B3 AlAs, mobile holes (h⁺)
functional: HSE06+SOC
Seebeck coefficient (1e+18 cm⁻³ doping, 600 K): 606 μV K⁻¹
Seebeck coefficient (1e+19 cm⁻³ doping, 600 K): 409 μV K⁻¹
Seebeck coefficient (1e+20 cm⁻³ doping, 600 K): 225 μV K⁻¹
Seebeck coefficient (1e+21 cm⁻³ doping, 600 K): 94 μV K⁻¹